Calculated properties

Crystal, Case, Theory, Remark, Shortest Si–C bond length [Å], Longest Si–C bond length [Å], Bonded Si–Te distance [Å], Δz above the uppermost heavy atom of the adsorbate-free surface [Å]
"hydroxylated α-cristobalite SiO₂(101) (single silanols, 4.9 OH/nm²)", "Si atom (in C3H9ClSbSiTe; bonded to 3 C and Te) of the adsorbed product of the step O-SbCl2* + Te(SiMe3)2 → O-SbCl(Te(SiMe3))* + SiMe3Cl (earlier: SbCl3 binds at O-H and loses Cl as HCl), adsorbate coverage of 0.61 per nm²", r²SCAN+rVV10, the product may have lower forms, 1.86, 1.87, 2.56, 2.7